Simulation summary

Crystal  System  Functional  Remark  Result
gaseous GeCl(NMe2)2  name: chlorobis(dimethylamido)germanium  G0W0@ωB97X-D3(BJ)//ωB97X-D3(BJ)  not checked against measurements  binding energy of occupied level 13 (counted from the highest, with levels of like energy grouped) 14.5 eV; binding energy of occupied level 14 (counted from the highest, with levels of like energy grouped) 15.2 eV; binding energy of occupied level 15 (counted from the highest, with levels of like energy grouped) 15.5 eV; binding energy of occupied level 16 (counted from the highest, with levels of like energy grouped) 15.8 eV; binding energy of occupied level 17 (counted from the highest, with levels of like energy grouped) 16.1 eV; binding energy of occupied level 18 (counted from the highest, with levels of like energy grouped) 17.4 eV
gaseous MnCl(CO)5  name: pentacarbonylchloromanganese  G0W0@ωB97X-D3(BJ)//ωB97X-D3(BJ)  not checked against measurements  binding energy of occupied level 13 (counted from the highest, with levels of like energy grouped) 23.1 eV; binding energy of occupied level 14 (counted from the highest, with levels of like energy grouped) 35.7 eV
gaseous VCpF  name: (cyclopentadienyl)fluorovanadium  G0W0@ωB97X-D3(BJ)//ωB97X-D3(BJ)  not checked against measurements  binding energy of occupied level 13 (counted from the highest, with levels of like energy grouped) 23.1 eV; binding energy of occupied level 14 (counted from the highest, with levels of like energy grouped) 27.5 eV; binding energy of occupied level 15 (counted from the highest, with levels of like energy grouped) 34.1 eV
gaseous Hf(CF3)(OMe)3  name: trimethoxo(trifluoromethyl)hafnium  G0W0@ωB97X-D3(BJ)//ωB97X-D3(BJ)  not checked against measurements  binding energy of occupied level 13 (counted from the highest, with levels of like energy grouped) 22.0 eV; binding energy of occupied level 14 (counted from the highest, with levels of like energy grouped) 22.3 eV; binding energy of occupied level 15 (counted from the highest, with levels of like energy grouped) 30.5 eV; binding energy of occupied level 16 (counted from the highest, with levels of like energy grouped) 36.7 eV; binding energy of occupied level 17 (counted from the highest, with levels of like energy grouped) 39.1 eV
gaseous Ge(OH)(dmamp)  name: (1-dimethylamino-2-methyl-2-propoxo)(hydroxo)germanium  G0W0@ωB97X-D3(BJ)//ωB97X-D3(BJ)  -  binding energy of occupied level 13 (counted from the highest, with levels of like energy grouped) 14.9 eV; binding energy of occupied level 14 (counted from the highest, with levels of like energy grouped) 14.9 eV; binding energy of occupied level 15 (counted from the highest, with levels of like energy grouped) 15.2 eV; binding energy of occupied level 16 (counted from the highest, with levels of like energy grouped) 15.9 eV; binding energy of occupied level 17 (counted from the highest, with levels of like energy grouped) 16.7 eV; binding energy of occupied level 18 (counted from the highest, with levels of like energy grouped) 17.8 eV
gaseous FeO(OH)2  name: dihydroxooxoiron  G0W0@ωB97X-D3(BJ)//ωB97X-D3(BJ)  not checked against measurements  binding energy of occupied level 13 (counted from the highest, with levels of like energy grouped) 15.2 eV; binding energy of occupied level 14 (counted from the highest, with levels of like energy grouped) 15.5 eV; binding energy of occupied level 15 (counted from the highest, with levels of like energy grouped) 17.2 eV; binding energy of occupied level 16 (counted from the highest, with levels of like energy grouped) 17.8 eV; binding energy of occupied level 17 (counted from the highest, with levels of like energy grouped) 17.9 eV; binding energy of occupied level 18 (counted from the highest, with levels of like energy grouped) 28.1 eV
gaseous As(NHMe)3  name: tris(methylamino)arsine  G0W0@ωB97X-D3(BJ)//ωB97X-D3(BJ)  -  binding energy of occupied level 13 (counted from the highest, with levels of like energy grouped) 15.7 eV; binding energy of occupied level 14 (counted from the highest, with levels of like energy grouped) 16.6 eV; binding energy of occupied level 15 (counted from the highest, with levels of like energy grouped) 18.8 eV
gaseous B(NMe2)2  name: bis(dimethylamido)boron  G0W0@ωB97X-D3(BJ)//ωB97X-D3(BJ)  not checked against measurements  binding energy of occupied level 13 (counted from the highest, with levels of like energy grouped) 17.2 eV; binding energy of occupied level 14 (counted from the highest, with levels of like energy grouped) 20.5 eV; binding energy of occupied level 15 (counted from the highest, with levels of like energy grouped) 21.2 eV; binding energy of occupied level 16 (counted from the highest, with levels of like energy grouped) 21.3 eV; binding energy of occupied level 17 (counted from the highest, with levels of like energy grouped) 23.0 eV; binding energy of occupied level 18 (counted from the highest, with levels of like energy grouped) 27.8 eV
gaseous SiCl2(NMe2)  name: dichloro(dimethylamido)silicon  G0W0@ωB97X-D3(BJ)//ωB97X-D3(BJ)  not checked against measurements  binding energy of occupied level 13 (counted from the highest, with levels of like energy grouped) 14.5 eV; binding energy of occupied level 14 (counted from the highest, with levels of like energy grouped) 15.8 eV; binding energy of occupied level 15 (counted from the highest, with levels of like energy grouped) 16.0 eV; binding energy of occupied level 16 (counted from the highest, with levels of like energy grouped) 16.2 eV; binding energy of occupied level 17 (counted from the highest, with levels of like energy grouped) 17.7 eV; binding energy of occupied level 18 (counted from the highest, with levels of like energy grouped) 21.3 eV
gaseous AsH2Ph  name: phenylarsine  G0W0@ωB97X-D3(BJ)//ωB97X-D3(BJ)  not checked against measurements  binding energy of occupied level 13 (counted from the highest, with levels of like energy grouped) 20.5 eV; binding energy of occupied level 14 (counted from the highest, with levels of like energy grouped) 23.6 eV; binding energy of occupied level 15 (counted from the highest, with levels of like energy grouped) 26.5 eV
gaseous FeF3  name: iron trifluoride  G0W0@ωB97X-D3(BJ)//ωB97X-D3(BJ)  not checked against measurements  binding energy of occupied level 13 (counted from the highest, with levels of like energy grouped) 36.9 eV
gaseous AlH(NHtBu)  name: (tert-butylamido)hydridoaluminium  G0W0@ωB97X-D3(BJ)//ωB97X-D3(BJ)  not checked against measurements  binding energy of occupied level 13 (counted from the highest, with levels of like energy grouped) 15.7 eV; binding energy of occupied level 14 (counted from the highest, with levels of like energy grouped) 16.1 eV; binding energy of occupied level 15 (counted from the highest, with levels of like energy grouped) 18.4 eV; binding energy of occupied level 16 (counted from the highest, with levels of like energy grouped) 22.4 eV; binding energy of occupied level 17 (counted from the highest, with levels of like energy grouped) 24.0 eV; binding energy of occupied level 18 (counted from the highest, with levels of like energy grouped) 27.2 eV
gaseous B(SiMe3)Cl2  name: dichloro(trimethylsilyl)borane  G0W0@ωB97X-D3(BJ)//ωB97X-D3(BJ)  not checked against measurements  binding energy of occupied level 13 (counted from the highest, with levels of like energy grouped) 22.2 eV; binding energy of occupied level 14 (counted from the highest, with levels of like energy grouped) 23.1 eV; binding energy of occupied level 15 (counted from the highest, with levels of like energy grouped) 25.3 eV; binding energy of occupied level 16 (counted from the highest, with levels of like energy grouped) 26.2 eV
gaseous WO2Br  name: bromodioxotungsten  G0W0@ωB97X-D3(BJ)//ωB97X-D3(BJ)  not checked against measurements  binding energy of occupied level 13 (counted from the highest, with levels of like energy grouped) 24.7 eV; binding energy of occupied level 14 (counted from the highest, with levels of like energy grouped) 28.7 eV; binding energy of occupied level 15 (counted from the highest, with levels of like energy grouped) 29.1 eV
gaseous FeBr(CO)  name: bromo(carbonyl)iron  G0W0@ωB97X-D3(BJ)//ωB97X-D3(BJ)  not checked against measurements  binding energy of occupied level 13 (counted from the highest, with levels of like energy grouped) 22.7 eV; binding energy of occupied level 14 (counted from the highest, with levels of like energy grouped) 35.7 eV
gaseous MoO2Cl2(NMe3)  name: dichlorodioxo(trimethylamine)molybdenum  G0W0@ωB97X-D3(BJ)//ωB97X-D3(BJ)  not checked against measurements  binding energy of occupied level 13 (counted from the highest, with levels of like energy grouped) 14.9 eV; binding energy of occupied level 14 (counted from the highest, with levels of like energy grouped) 15.0 eV; binding energy of occupied level 15 (counted from the highest, with levels of like energy grouped) 17.1 eV; binding energy of occupied level 16 (counted from the highest, with levels of like energy grouped) 17.6 eV; binding energy of occupied level 17 (counted from the highest, with levels of like energy grouped) 21.0 eV; binding energy of occupied level 18 (counted from the highest, with levels of like energy grouped) 23.9 eV